DFT results

[HSE12s] NiSc₄CaO₈ (R3m), neutral v_Ni defect, simulation box of 56 atoms: calculated energy separation between the highest filled and lowest empty states = 2.312 eV, M_tot per cell = 4 μB, largest local magnetic moment (spin contribution) = 1.768 μB
[HISS] W2P3 (C2/m): DOS within ~0.4 eV of EF = 0.219 states/eV per atom
[SOGGA] RhRu₂Ti₃ (P4/mmm): DOS within ~0.4 eV of EF = 0.706 states/eV per atom
[PBEsol] VZr₆Sb₂ (P-62m): DOS within ~0.4 eV of EF = 0.859 states/eV per atom, arithmetic mean of the Voigt and Reuss shear moduli = 51.39 GPa, isotropic Young's modulus in the Voigt–Reuss–Hill (VRH) scheme = 134.3 GPa, C11 = 182.8 GPa, C12 = 106.4 GPa, C13 = 82.06 GPa
[HSE06] InCu₅ (P-62m), (10-10) slab, film 7.9 angstroms in thickness: electron work function = 4.40 eV
[PBEsol] W2Co3Ni3 (R32): enthalpy of formation = -0.05 eV/atom
[LDA] Zr2IrP (P21/m), (001) surface, 7.1 Å film (remark: doubtful: it includes the strain energy of another functional's geometry): surface energy = 2.09 J/m2
[HSE06] AlGaIn₂P₄ (Pc): calculated largest eigenvalue gap in the neighborhood of the Fermi level = 1.982 eV, calculated energy separation between the highest filled and lowest empty states = 1.982 eV [measured: Al0.25Ga0.25In0.5P (alloy, F-43m): band gap = 2.25 eV (disordered alloy, at direct-indirect crossover composition)]
[PBEsol] BiPd₇As₂ (Fmmm): cell length a = 5.771 Å, b lattice parameter = 5.776 Å, cell parameter along the c axis = 19.97 Å, ρ_calc = 11.02 g/cm^3, mean NN distance = 2.563 Å, mean nearest-neighbour (NN) distance of bismuth for a coordination number of 12 = 2.914 Å
[HSE12s] RhIrLa₂Mg₄ (Amm2): calculated energy band gap = 0.00 eV
[r²SCAN] orthorhombic Ba2SiO4 (Pnma), Na substituting for Ba (20-fold site), 1 in 8: cell length a = 7.501 Å, b lattice parameter = 5.783 Å, cell parameter along the c axis = 10.34 Å, mean distance between the dopant and the closest atom = 2.470 Å, relative variation of the volume per atom = 0.258 %
[r2SCAN+SOC] GaRaAs (P3m1), neutral As_Ga defect, 27-atom host supercell, chemical potentials taken from the elemental phases (remark: doubtful: it includes the strain energy of another functional's geometry): E_form = 0.10 eV
[r²SCAN] zincblende gallium antimonide (F-43m), Ir_Ga defect, sublattice concentration 1/16: calculated energy separation between the highest filled and lowest empty states = 0.000 eV
[HSE06] SbS₂, Bi_S defect (next to 1 Sb) in a sheet, sublattice concentration 1/20 (remark: doubtful: the cells may differ in a second way, such as a distortion that only some of them made, so their differences needn't come from the stated change): calculated largest eigenvalue gap in the neighborhood of the Fermi level = 1.205 eV, calculated energy separation between the highest filled and lowest empty states = 0.611 eV
[LDA] MoRhCo2 (P3m1), (11-20) surface, 5.3 Å film: electron work function = 4.33 eV
[PBEsol] In2Ga4Te3S3, Bi substituting for Te (next to 3 Ga) in a sheet, 1 in 9 (remark: doubtful): electron work function = 5.32 eV
[PBEsol] CuRb₄CsSb₂ (R-3m): enthalpy of formation = -0.34 eV/atom
[PET-OMat-S+D3(BJ) (machine-learned potential)] Bi2Sb4Se9 (P-1): compression modulus = 37 GPa
[r2SCAN-L] Ta4AlSi (P4/mcc), neutral Ta vacancy, 24-atom cell, from the pure elements (remark: doubtful: it includes the strain energy of another functional's geometry): E_form = 3.12 eV
[r2SCAN+rVV10] B2 AlOs, (110) slab, film 6.4 angstroms in thickness (remark: doubtful: it includes the strain energy of another functional's geometry): surface energy = 2.92 J/m2
[PBEsol] Ni₃Co₄Ru (Pmmm), neutral Co_Ru defect, simulation box of 32 atoms: DOS within ~0.4 eV of EF = 1.333 states/eV per atom, spin polarization near the Fermi level = -36.60 %, M_tot per cell = 34.47 μB, largest local magnetic moment (spin contribution) = 1.775 μB
[r²SCAN] InNiRhMg (F-43m): DOS within ~0.4 eV of EF = 0.417 states/eV per atom
[HSE06] Mo₃Zr₃N₄ (R32), neutral v_N defect (site 2 of 2), 40-atom host supercell, chemical potentials taken from the elemental phases (remark: doubtful: it includes the strain energy of another functional's geometry): E_form = 2.39 eV
[r2SCAN+SOC] MoTiZr₂C₄ (R3m), Ge_C defect (next to 3 Mo and 3 Zr), sublattice concentration 1/16 (remark: doubtful: the cell, or its vacuum, may be too small for this result): DOS within ~0.4 eV of EF = 0.207 states/eV per atom